Simulation summary

r2SCAN meta-GGA gives ScAlPAs [R3m] a theoretical density of 3.023 g/cm^3, a mean nearest-neighbor separation of 2.471 Å, an a of 4.076 Å, a lattice parameter c of 40.74 Å and a ⟨d_NN⟩ (Sc site, 4-fold coordination) of 2.557 Å.
r2SCAN meta-GGA predicts that GeSnO₄ [Cc, no. 9] has a theoretical density of 3.775 g/cm^3, a mean nearest-neighbor separation of 1.774 Å, an a of 5.371 Å, a unit cell dimension b of 9.400 Å, a lattice parameter c of 8.902 Å and a lattice parameter β (conventional cell) of 91.68 °.
r2SCAN meta-GGA gives BaCaAu₂AsP [C2/m, no. 12] a theoretical density of 7.822 g/cm^3, a mean nearest-neighbor separation of 2.761 Å, an a of 18.65 Å, a unit cell dimension b of 4.413 Å, a lattice parameter c of 7.662 Å and a lattice parameter β (conventional cell) of 114.2 °.
r2SCAN meta-GGA gives Hf₅W [P4/mmm, no. 123] a theoretical density of 14.09 g/cm^3, a mean nearest-neighbor separation of 2.983 Å, an a of 3.310 Å, a lattice parameter c of 11.58 Å and an avg. 1NN shell distance (Hf site) of 3.163 Å.
r2SCAN meta-GGA gives Na₄Ag₂Br₅Cl [Cmmm, no. 65] a theoretical density of 4.127 g/cm^3, a mean nearest-neighbor separation of 2.835 Å, an a of 5.862 Å, a unit cell dimension b of 17.40 Å, a lattice parameter c of 5.861 Å and an average bond length from Cl to its 6 closest atoms of 2.868 Å.
HSE06 hybrid DFT predicts that SrCaAuSb [I-4m2] has a theoretical density of 6.451 g/cm^3, a mean nearest-neighbor separation of 3.342 Å, an average bond length from Sr to its 8 closest atoms of 3.342 Å and an average bond length from Ca to its 8 closest atoms of 3.342 Å.
DFT (PBEsol) gives W₄TaN₅ [P6̄m2, no. 187] a theoretical density of 16.11 g/cm^3, a mean nearest-neighbor separation of 2.178 Å, an a of 2.861 Å, a lattice parameter c of 14.35 Å and a ⟨d_NN⟩ (Ta site, 6-fold coordination) of 2.199 Å.
HSE06 hybrid DFT gives ScCuSTe [C2/m, no. 12] a theoretical density of 4.998 g/cm^3, a mean nearest-neighbor separation of 2.465 Å, an a of 14.45 Å, a unit cell dimension b of 3.874 Å, a lattice parameter c of 6.879 Å and a lattice parameter β (conventional cell) of 112.3 °.